Simulation summary

According to DFT-r2SCAN, Au6CaGe2 (space group P4/mmm) has a volume-normalized absorption cross section of a small nanosphere in water (400–700 nm) of 18 μm²/μm³ and a volume-normalized absorption cross section of a small nanosphere in water (700–1350 nm) of 5.5 μm²/μm³.
According to DFT-r2SCAN, As3ZnZr5 (space group P63/mcm) has a volume-normalized absorption cross section of a small nanosphere in water (400–700 nm) of 16 μm²/μm³ and a volume-normalized absorption cross section of a small nanosphere in water (700–1350 nm) of 4.5 μm²/μm³.
At the DFT-r2SCAN level, Sr2ZnSn3 (space group Pmm2) shows a volume-normalized absorption cross section of a small nanosphere in water (400–700 nm) of 13 μm²/μm³ and a volume-normalized absorption cross section of a small nanosphere in water (700–1350 nm) of 11 μm²/μm³.
According to DFT-r2SCAN, B2Pt5 (space group C2/c) has a volume-normalized absorption cross section of a small nanosphere in water (400–700 nm) of 18 μm²/μm³ and a volume-normalized absorption cross section of a small nanosphere in water (700–1350 nm) of 5.9 μm²/μm³.
According to r2SCAN+rVV10, LaYAsS (space group R3m) has a volume-normalized absorption cross section of a small nanosphere in water (400–700 nm) of 9.3 μm²/μm³ and a volume-normalized absorption cross section of a small nanosphere in water (700–1350 nm) of 25 μm²/μm³.
According to DFT-r2SCAN, Co3Cr2Ir3 (space group P-6m2) has a volume-normalized absorption cross section of a small nanosphere in water (400–700 nm) of 8.5 μm²/μm³ and a volume-normalized absorption cross section of a small nanosphere in water (700–1350 nm) of 2.7 μm²/μm³.
At the DFT-r2SCAN level, RuSc4Zr (space group P4/mmm) shows a volume-normalized absorption cross section of a small nanosphere in water (400–700 nm) of 18 μm²/μm³ and a volume-normalized absorption cross section of a small nanosphere in water (700–1350 nm) of 5.5 μm²/μm³.
At the DFT-r2SCAN level, Al6Cu6Sr (space group Immm) shows a volume-normalized absorption cross section of a small nanosphere in water (400–700 nm) of 14 μm²/μm³ and a volume-normalized absorption cross section of a small nanosphere in water (700–1350 nm) of 4.2 μm²/μm³.